According to DFT-PBEsol, TbYAl8 (Imm2) has a mean separation ⟨d⟩ between yttrium and its 13 closest neighbors of 3.085 Å.